Simulation summary

When Mg3Pb4S7 in No. 166 is calculated with r²SCAN, the length of lattice vector a is 3.961 Å and the c-axis lattice parameter is 70.08 Å.
When MnRhNiGa in No. 216 is calculated with r²SCAN, the length of lattice vector a is 5.922 Å.
When Hf2Sn2Ge4SO15 in No. 8 (intermediate pair) is calculated with GGA-PBEsol, the length of lattice vector a is 9.426 Å, the lattice constant b is 12.42 Å, the c-axis lattice parameter is 10.34 Å and the minimum S–S separation is 3.073 Å.
We ran HSE on Cd2SnO4 in No. 12 and found that its length of lattice vector a is 11.25 Å, its lattice constant b is 3.283 Å, its c-axis lattice parameter is 5.685 Å, its ρ_calc is 7.086 g/cc, its mean nearest-neighbour distance is 2.079 Å and its conventional unit cell angle β is 114.5 °.
We ran r²SCAN on Ti2Ru3Ga in No. 123 and found that its length of lattice vector a is 3.059 Å and its c-axis lattice parameter is 9.038 Å.
We ran HSE on RbScTe2 in No. 194 and found that its length of lattice vector a is 4.319 Å, its c-axis lattice parameter is 16.91 Å, its ρ_calc is 4.687 g/cc, its mean nearest-neighbour distance is 3.128 Å and its shortest interatomic distance d_min is 2.962 Å.
We ran GGA-PBEsol on an Ir-for-As substitution in Ag3AsS4 in No. 31 (on 1 of 4 sublattice sites) and found that its length of lattice vector a is 7.757 Å, its lattice constant b is 6.828 Å, its c-axis lattice parameter is 6.535 Å, its mean distance between the dopant and its 4 nearest neighbours is 2.210 Å and its volume change per atom is -0.442 %.
We ran r²SCAN on a 2D sheet of HfS2 and found that its length of lattice vector a is 3.649 Å and its vertical distance between the top and bottom atoms is 2.864 Å.
When a Co-for-vanadium substitution in ZrVN2 in No. 141 (on 1 of 8 sublattice sites) is calculated with r²SCAN (remark: not the ground state), the length of lattice vector a is 4.445 Å, the c-axis lattice parameter is 8.789 Å, the mean distance between the dopant and its 6 nearest neighbours is 2.260 Å and the volume change per atom is -0.028 %.
When a Fe-for-Cu substitution in Cu2Al3 in No. 164 (on 1 of 12 sublattice sites) is calculated with r²SCAN, the length of lattice vector a is 4.110 Å, the c-axis lattice parameter is 4.931 Å, the mean distance between the dopant and its 11 nearest neighbours is 2.538 Å and the volume change per atom is -0.713 %.
We ran r2SCAN+D3(BJ) on a Bi-for-Te substitution (next to 1 Ti and 2 Zr) in ZrTiTe4 in No. 10 (on 1 of 16 sublattice sites) and found that its length of lattice vector a is 6.618 Å, its lattice constant b is 3.874 Å, its c-axis lattice parameter is 6.717 Å, its mean distance between the dopant and its 3 nearest neighbours is 2.960 Å and its volume change per atom is -0.667 %.
We ran r²SCAN on Al substituting for Ga in MnFeNiGa in F-43m (1 in 8) and found that its length of lattice vector a is 5.716 Å, its mean distance between the dopant and its 8 nearest neighbours is 2.468 Å and its volume change per atom is -0.079 %.
When Pt9In2Bi in No. 123 is calculated with r²SCAN, the length of lattice vector a is 4.049 Å and the c-axis lattice parameter is 12.16 Å.
We ran r²SCAN on a Sr-for-Ba substitution in Ba2Cu6P3 in No. 189 (on 1 of 6 sublattice sites) and found that its length of lattice vector a is 7.796 Å, its c-axis lattice parameter is 4.119 Å, its mean distance between the dopant and its 9 nearest neighbours is 3.261 Å and its volume change per atom is -1.533 %.
We ran GGA-PBEsol on a (0001) slab of MoPt3Pd3 (thickness t ≈ 9 Å (ordered-cell indices)) and found that its length of lattice vector a is 7.295 Å, its mean nearest-neighbour distance is 2.678 Å and its vertical distance between the top and bottom atoms is 6.839 Å.
When In substituting for Ge in SrMn2Ge2 in I4/mmm (1 in 10) is calculated with r²SCAN, the length of lattice vector a is 4.361 Å, the c-axis lattice parameter is 11.24 Å, the mean distance between the dopant and its 4 nearest neighbours is 2.719 Å and the volume change per atom is 2.200 %.
When a Li-for-Co substitution (site 1 of 2) in orthorhombic Co2Si (on 1 of 16 sublattice sites) is calculated with GGA-PBEsol, the length of lattice vector a is 4.811 Å, the lattice constant b is 3.687 Å, the c-axis lattice parameter is 6.961 Å, the mean distance between the dopant and its 13 nearest neighbours is 2.510 Å and the volume change per atom is 0.361 %.
We ran r²SCAN on Sc2PdSi2 in P4/mbm and found that its length of lattice vector a is 6.360 Å, its c-axis lattice parameter is 4.181 Å, its ρ_calc is 4.958 g/cc, its mean nearest-neighbour distance is 2.558 Å and its shortest interatomic distance d_min is 2.423 Å.
We ran r²SCAN on an In-for-Cd substitution (site 1 of 2) in Ba2Cd2Sb3 in No. 12 (on 1 of 8 sublattice sites) and found that its length of lattice vector a is 18.16 Å, its lattice constant b is 4.902 Å, its c-axis lattice parameter is 13.58 Å, its mean distance between the dopant and its 4 nearest neighbours is 2.935 Å and its volume change per atom is 0.536 %.
We ran r2SCAN+rVV10 on a Rh-for-In substitution in InSiTe3 in No. 162 (on 1 of 6 sublattice sites) and found that its length of lattice vector a is 7.021 Å, its c-axis lattice parameter is 7.175 Å, its mean distance between the dopant and its 6 nearest neighbours is 2.725 Å and its volume change per atom is -1.916 %.
When KBaHgSb in No. 216 is calculated with HSE, the length of lattice vector a is 8.349 Å, the ρ_calc is 5.693 g/cc, the mean nearest-neighbour distance is 3.615 Å and the shortest interatomic distance d_min is 3.615 Å.
When a Na-for-Ca substitution in CaCo2As2 in No. 67 (on 1 of 6 sublattice sites) is calculated with GGA-PBEsol, the length of lattice vector a is 5.708 Å, the lattice constant b is 5.711 Å, the c-axis lattice parameter is 9.391 Å, the mean distance between the dopant and its 18 nearest neighbours is 3.140 Å and the volume change per atom is -0.258 %.
When an Ag-for-Cu substitution in Cu2PtC6N8H6 in No. 164 (on 1 of 6 sublattice sites) is calculated with r2SCAN+D3(BJ), the length of lattice vector a is 7.736 Å, the c-axis lattice parameter is 5.882 Å, the mean distance between the dopant and its 4 nearest neighbours is 2.231 Å and the volume change per atom is 2.963 %.
We ran GGA-PBEsol on Sr2In3Bi2 in No. 12 and found that its length of lattice vector a is 11.60 Å, its lattice constant b is 5.224 Å, its c-axis lattice parameter is 7.434 Å, its ρ_calc is 7.151 g/cc, its mean nearest-neighbour distance is 3.129 Å and its conventional unit cell angle β is 104.8 °.
When Mg7Sc7P2Se12 in R3 (close pair) is calculated with r²SCAN, the length of lattice vector a is 9.989 Å, the c-axis lattice parameter is 19.91 Å and the minimum P–P separation is 3.373 Å.
When Nb substituting for V in VRh3 in Pm-3m (1 in 8) is calculated with r²SCAN, the length of lattice vector a is 3.786 Å, the mean distance between the dopant and its 12 nearest neighbours is 2.711 Å and the volume change per atom is 0.987 %.
When Cs2TcBr4I2 in No. 139 is calculated with r²SCAN, the length of lattice vector a is 7.945 Å and the c-axis lattice parameter is 10.52 Å.
When NbRhCo4 in No. 216 is calculated with r²SCAN, the length of lattice vector a is 6.674 Å.
We ran r²SCAN on a Ta-for-La substitution in m-LaNbO4 (on 1 of 4 sublattice sites) and found that its length of lattice vector a is 7.357 Å, its lattice constant b is 11.16 Å, its c-axis lattice parameter is 5.214 Å, its mean distance between the dopant and its 8 nearest neighbours is 2.134 Å and its volume change per atom is -9.261 %.
We ran r²SCAN on a Cu-for-Mg substitution (next to 3 Ga, 2 Mg and 3 Zn) in Mg10Zn3Ga3 in No. 189 (on 1 of 20 sublattice sites) and found that its length of lattice vector a is 7.963 Å, its c-axis lattice parameter is 5.528 Å, its mean distance between the dopant and its 8 nearest neighbours is 2.652 Å and its volume change per atom is -2.775 %.
When a Bi-for-Hf substitution in CsRbAg2HfSe4 in No. 3 (on 1 of 4 sublattice sites) is calculated with r²SCAN, the length of lattice vector a is 6.357 Å, the lattice constant b is 6.315 Å, the c-axis lattice parameter is 7.737 Å, the mean distance between the dopant and its 4 nearest neighbours is 2.714 Å and the volume change per atom is 1.410 %.
We ran r²SCAN on a Cr-for-Si substitution in Ag4SiO4 in No. 86 (on 1 of 4 sublattice sites) and found that its length of lattice vector a is 7.467 Å, its c-axis lattice parameter is 4.730 Å, its mean distance between the dopant and its 4 nearest neighbours is 1.767 Å and its volume change per atom is 0.796 %.